IrCuAl2 in #225, Ga replacing Al, 1 in every 16 substituted | r²SCAN+SOC | D(E) averaged from about 0.4 eV below to about 0.4 eV above EF 0.358 states/eV per atom
ZrFeNi3Pd in R3m | r²SCAN (remark: doubtful: the cell and its end members may not have kept one structure) | mixing energy relative to ZrFeNi4 and ZrFePd4 in the F-43m structure -4.665 meV/atom